1. La5Pd5Pt2 (C2/m): r²SCAN interband ε2 averaged over 800–2500 nm 30
2. Th2Pt4BeSi3 (P-4m2): r²SCAN interband ε2 averaged over 800–2500 nm 28
3. Zr6CuBi2 (P-62m): r²SCAN interband ε2 averaged over 800–2500 nm 29
4. TaNiIrGa (I-4m2): r²SCAN interband ε2 averaged over 800–2500 nm 21
5. LaMgZn2Ga2 (P-3m1): r²SCAN interband ε2 averaged over 800–2500 nm 27
6. VW3Mo8 (Immm): r²SCAN interband ε2 averaged over 800–2500 nm 24
7. Y3Ag2Si4 (C2/m): r²SCAN interband ε2 averaged over 800–2500 nm 27
8. TaV3Ru4 (R-3m): r²SCAN interband ε2 averaged over 800–2500 nm 52
9. Nb6NiSn2 (P-62m): r²SCAN interband ε2 averaged over 800–2500 nm 44
10. HfZr2P (Cmcm): r²SCAN interband ε2 averaged over 800–2500 nm 27
11. Li4Nd3Ge4 (Immm): r²SCAN interband ε2 averaged over 800–2500 nm 16
12. MoNi6Cu (P4/mmm): r²SCAN interband ε2 averaged over 800–2500 nm 77
13. NbNiIn (I4mm): r²SCAN interband ε2 averaged over 800–2500 nm 26
14. Cu3Zn13 (Amm2): r²SCAN interband ε2 averaged over 800–2500 nm 13
15. CuSnTe2 (P2/m): r2SCAN+rVV10 interband ε2 averaged over 800–2500 nm 19
16. W5Cr (Cmmm): r²SCAN interband ε2 averaged over 800–2500 nm 44